According to transition-state theory on ωB97M-V//r²SCAN+rVV10, the reaction O-H* + WF6 → O-WF5* + HF at a full inhibitor layer of acetic acid (bound by AcOH + OH* → C2H3O2* + H2O; 5.4 per nm²) on amorphous Al2O3 with 7.2 OH per nm² (1.11 nm² cell, gas at 10 Pa) (remark: not checked against measurements; an unconfirmed saddle; one patch of a glass that a learned potential made; the reference layer relaxed to a lower form; the slab has a lower form; with estimated vibrations) has a log10 of the net rate per site in s⁻¹ at 250 °C, ignoring competing reactions of -21.5, a log10 of the net rate per site in s⁻¹ at 400 °C, ignoring competing reactions of -16.8 and a log10 of the net rate per site in s⁻¹ at 550 °C, ignoring competing reactions of -13.9.

According to ωB97M-V//ωB97X-D3(BJ), the gas-phase dissociation TeF3⁻ → TeF2 + F⁻ (remark: not checked against measurements) has a ΔE_diss(0 K) of 2.91 eV.

According to harmonic transition-state theory on rev-vdW-DF2, dissociation of adsorbed CH2C(O)CHC(CH2)O into adsorbed CH2CCHC(CH2)O and an adsorbed O atom on Si-terminated PtSi(011) (axes b < a < c) (remark: this method missed its lab check on barriers; the barrier may be too low, as DFT didn't follow the whole path) has a log10 of the forward rate coefficient in s⁻¹ at 200 °C of -1.6, a log10 of the forward rate coefficient in s⁻¹ at 300 °C of 1.3 and a log10 of the forward rate coefficient in s⁻¹ at 400 °C of 3.3.

According to optB88-vdW//r²SCAN+rVV10, the reaction [C4H7O2]* + HfCl4 → Cl* + [C4H7O2]HfCl3 at a full inhibitor layer of butanoic acid (bound by nPrCOOH + NH2* → C4H7O2* + NH3; 4.3 per nm²) on amorphous Si3N4 with 4.3 NH2 and 4.3 NH per nm² (1.16 nm² cell) (remark: not checked against measurements; its edge-sharing tetrahedra may be unusually reactive; one patch of a glass that a learned potential made; the separated products may be too high; the slab has a lower form) has a net reaction energy with reactants and products at infinite separation of 0.40 eV.

According to r²SCAN+rVV10//rev-vdW-DF2, the reaction CH2C(C)CH* → CH2CCH* + C* on Ru(10-11) (remark: the same calculation in rev-vdW-DF2 missed its lab check) has a barrier height from the adsorbed reactant to the transition state of 1.20 eV.

At the B3LYP-D4/C-PCM level, the aqueous cleavage of the As-O bond of As(OH)2-OAs(OH)2 (a cluster model of the native oxide of a III-V compound of As) by F⁻ (3 added explicit waters, c(etchant) = 1 mol/L, along the associative path) (remark: this method missed its lab check) shows a free energy rise between the two structures that determine the ωB97M-V barrier (25 °C) of 62.8 kJ/mol.

According to r²SCAN, interstitial O2 in a-Ga2O3 (site bordering a void, geometry at charge 0: spin-triplet O2, both O atoms without metal bonds) (remark: a learned potential made the glass; not checked against measurements, and a related check on crystals missed; one site in one model) has a charge-state transition level (0/2-) under the CBM of 0.90 eV.

According to r²SCAN, a Ga atom (bonded to 4 O; 2.57 Å from the defect) at interstitial H (charge -1; as a hydroxyl; nearest metals Ga at 2.6 Å, In at 2.7 Å, In at 2.7 Å, In at 2.9 Å and Zn at 3.0 Å) in a-InGaZnO4 (low density, 5.24 g/cc) (remark: such values missed their lab check; a learned potential made the glass; metals trap two of the electrons, and in HSE06 such forms are almost never as stable as charge +1; includes a lasting rearrangement of the glass) has a ⁷¹Ga C_Q of -14.0 MHz and a η_Q of 0.27.

At the r²SCAN-D4//ωB97X-D3(BJ) level, gaseous SeO2Br (name: bromodioxoselenium) (remark: not checked against measurements) shows a vertical ionization potential of 10.92 eV, a first adiabatic ionization energy (cation relaxes to a rearranged structure) of 9.27 eV, a VEA of 3.71 eV, an adiabatic electron affinity (AEA) of 4.28 eV and a vertical detachment energy of the anion of 4.46 eV.

At the RPBE level, the Σ49 (9-14)[11-2] symmetric tilt grain boundary in bcc Mo (remark: the same calculation in r2SCAN missed its lab check) shows a grain-boundary energy, γ_GB of 2.087 J m-2.

According to LAK, interstitial H in a stack of orthorhombic Hf0.5Zr0.5O2 between TiN(111) electrodes with 5.6 more O per nm² (interface #2, 2.2 Å from the electrode's outermost atomic layer, 6.3×10¹³/cm²) (remark: one site in one model) has a ΔN_Bader of the electrode due to the defect (positive for electrons gained) of -0.38 and a Q_Bader(H) of -0.54 e.

According to TASK, an O vacancy near the interface of HfO2 on Si(001) (5.3 Å into the amorphous HfO2 from interface 1, the upper (001) face of Si against HfO2, at a site bonded to 3 Hf) (remark: one site in one model; one charge is only metastable; the glass itself may hold the carrier; the defect moves or rebonds away from this site; not converged with the cell's size; a lower structure may be missing; the same calculation in HSE06 missed its lab check) has a +2/0 CTL with respect to the VBM of Si of 1.95 eV.

According to GGA-PBEsol, α-PbO2-type TiO2 with 2 Sc for Ti and 2 Cl for O in 8 formula units (lowest arrangement found, stress-free) (remark: the same calculation in r2SCAN+rVV10 missed its lab check; the α-PbO2-type cell is partly reconstructed; these methods wrongly put other TiO2 phases below rutile; the α-PbO2-type cell's phonons weren't tested) has a ΔE_tot w.r.t. the rutile-type phase of -9.4 meV per formula unit.

At the ωB97M-V//PBE0-D3(BJ) level, the gas-phase reaction TiH(OiPr)3 → Ti(OiPr)2 + iPrOH (remark: not checked against measurements; the saddle lies below the separated products; the program warned about an electronic state; the products need a change of spin) shows an enthalpy of activation at 298 K (one step) of 231.8 kJ/mol, a ΔG‡ (298 K, 1 bar), one step of 231 kJ/mol, a ΔG‡ (500 K, 1 bar), one step of 231 kJ/mol and a ΔG‡ (700 K, 1 bar), one step of 231 kJ/mol.

At the PBEsol on r²SCAN geometries level, Co migration by the vacancy mechanism in VN in P-6m2 (on V's site, paired with a vacancy of V) (remark: the same calculation in r2SCAN missed its lab check) shows an extrinsic diffusion activation energy (fixed vacancy concentration) of 2.14 eV.

At the ωB97M-V//ωB97X-D3(BJ) level, the gas-phase dissociative electron attachment e⁻ + As2 → As⁻ + As (parent molecule: diarsenic) (remark: not checked against measurements) shows a thermodynamic energy threshold E_thr at 0 K of 2.83 eV.

At the rev-vdW-DF2 level, the band of the Si-Si stretch of SiH2 bonded to Si (one mode per cell) at the reacting site after the step Si2H6(g) → Si2H5* + H* (at the two atoms of one dimer (bare Si and bare Si)) on clean 2×1-reconstructed Si(001) surface (2.4 nm² per periodic cell) (remark: the product may have lower forms) shows a harmonic vibrational wavenumber ν̃ of 394 cm⁻¹.

At the B2GP-PLYP-D3(BJ)//ωB97X-D3(BJ) level, the gas-phase dissociative ionization e⁻ + SiF3(StBu) → SiF2(StBu)⁺ + F + 2 e⁻ (remark: not checked against measurements) shows a thermodynamic energy threshold E_thr at 0 K of 13.91 eV.

At the r²SCAN+rVV10 level, the etch step SOCl2(g) → Cl (on 1 Ti) + SOCl (on 1 O and 1 Ti) (SOCl2 breaking its S-Cl bond) on bare anatase TiO2(101) (1.16 nm² cell) shows a chlorine–sulfur separation in the transition state for the bond that breaks of 2.61 Å.

According to LDA, wurtzite-type GaN with magnesium substituted on 16.7% and titanium on 16.7% of the cation sites (fully relaxed, single Ga32Mg8Ti8N48 SQS, single domain) (remark: not checked against measurements) has an elastic modulus C11 of 303 GPa, an elastic modulus C12 of 137 GPa, an elastic modulus C13 of 115 GPa, an elastic modulus C33 of 290 GPa and an elastic modulus C44 of 78 GPa.

At the PBE0-D3(BJ)/SMD//B3LYP-D4 level, F⁻-induced Si–N bond scission in Si(NHSiH3)2(NH2)-NHSiH3 (a cluster representing silicon nitride) in water (3 added explicit waters, c(etchant) = 1 mol/L, along the associative path) (remark: this method missed its lab check) shows a Gibbs free energy of the reactant complex relative to the separated reactants at 25 °C of 17.8 kJ/mol, a ΔG of TS1 for Si-F bond formation at 25 °C with respect to the separate reactants of 56.2 kJ/mol, a Gibbs energy change from the separated reactants to the first intermediate (adduct) at 25 °C of 44.9 kJ/mol, a Gibbs free energy of the second transition state (H transfer) relative to the separated reactants at 25 °C of 69.6 kJ/mol, a G(INT2, adduct) − G(separated reactants) at 25 °C of 70.7 kJ/mol and a Gibbs energy ΔG of the Si–N bond-breaking transition state TS3 at 25 °C referenced to infinitely separated reactants of 83.0 kJ/mol.

At the r²SCAN+rVV10 on rescaled r²SCAN geometries level, interstitial C (C_i) diffusion in Cu in Fm-3m (remark: the same calculation in r2SCAN missed its lab check on diffusivities) shows a migration energy for three-dimensional diffusion excluding zero-point energy of 1.19 eV and an energy barrier to diffusion in 3D with zero-point vibrational energy from r2SCAN of 1.16 eV.

At the r²SCAN+rVV10 level, polar orthorhombic (Pca21) Hf0.5Zr0.5O2 with Al on 12.5% of the cation sites and Ta on 12.5% of the cation sites (stress-free, one quasi-random Hf12Zr12Al4Ta4O64 cell, uniform polarization reversal with the polar and spacer layers swapping roles) shows an average displacement of the anions with respect to the cations of 0.394 Å and an effective charge of an anion over its travel of -1.92 e.

According to r²SCAN+rVV10, polar orthorhombic ZrO2 whose cation sites are 6.25% La and 3.12% Si, with 1.56% of the O sites vacant to compensate (σ = 0, Zr29La2SiO63 SQS (one configuration), homogeneous P reversal through P4_2/nmc) has a transition-state volume per cation of 34.49 Å^3 and a calculated energy gap (at the transition state) of 4.04 eV.